CaGa2MoO6 (No. 15) by DFT-HSE06 -> computed Eg 1.93 eV
Li2GeAt4 (C2/m) by DFT-HSE06 -> computed Eg 2.03 eV